First-principles data

BaCuIn2Ge [I4mm] by r²SCAN -> mean Bader basin volume (Ba) 26.6 Å³, mean Bader basin volume (Cu) 18.8 Å³, mean Bader basin volume (In) 24.7 Å³, mean Bader basin volume (Ge) 27.1 Å³
Ce2SeCl2F2 [#166] by r2SCAN+rVV10 -> field gradient Vzz (Se) 1.95 ×10²¹ V/m², field gradient's asymmetry (Se) 0.00, field gradient Vzz (Cl) 0.39 ×10²¹ V/m², field gradient's asymmetry (Cl) 0.30, quadrupole coupling size (Cl) 0.767 MHz, highest NQR line (Cl) 0.389 MHz
Li7NpS6 [#146] by r²SCAN -> mean Bader basin volume (Li) 3.7 Å³, mean Bader basin volume (Np) 17.9 Å³, mean Bader basin volume (S) 35.8 Å³
La2PbSb [#63] by r2SCAN+rVV10 -> wavelength (dip in reflectance) 530 nm, reflectance (dip in reflectance) 40 %
Cs4PrAc3S8 [#166] by r2SCAN+rVV10 shifted to the HSE06 gap -> refractive index at 589 nm (across c) 2.21, refractive index at 589 nm (along c) 2.13
V2Co9Al [#123] by r²SCAN -> bulk modulus 197 GPa
Cu3ZnCo4O12 [Im-3] by r2SCAN+U -> site moments (Co) 0.03 μB
TaRh9Sn2 [#123] by r²SCAN -> unscreened plasma energy of free electrons 4.23 eV, least unscreened plasma energy over polarisations 3.28 eV, lowest plasmon 23.37 eV, sunlight absorbed by an opaque piece 36 %, daylight through a 10 nm film 13 %, width of hyperbolic range 0.00 eV
C5H6Cl2GaN [#2] by r2SCAN+rVV10 -> electrons per atom (filled shells, N 2p) 3.5, band centre from the valence band top (filled shells, N 2p) -4.45 eV, electrons per atom (filled shells, H 1s) 0.8, band centre from the valence band top (filled shells, H 1s) -4.31 eV, electrons per atom (filled shells, Ga 4s) 0.9, band centre from the valence band top (filled shells, Ga 4s) -5.86 eV
Pb2Mn3O8 [#12] by r2SCAN+U+rVV10 -> electron effective mass 1.40 electron masses
TiTa3Se6 [P6322] by r²SCAN -> sizes of spin moments (with spin-orbit coupling, Ti) 0.91 μB, net spin moment (with spin-orbit coupling) 1.05 μB per formula unit
niobium oxynitride [#43] by r2SCAN shifted to the HSE06 gap -> calculated onset above band gap 0.16 eV, onset of direct absorption at 10 per μm 2.91 eV, direct absorption at 589 nm 0.00 per μm, efficiency of an ideal solar cell 0.5 μm thick by direct absorption 15.5 %